DFT results

We ran HSE06+D3 on monoclinic SnSe15O32 [No. 8] and found that its computed Eg (with SOC) is 4.29 eV, its ρ_calc is 4.41 g cm⁻³ and its energy relative to the most stable decomposition products is 57 meV atom⁻¹.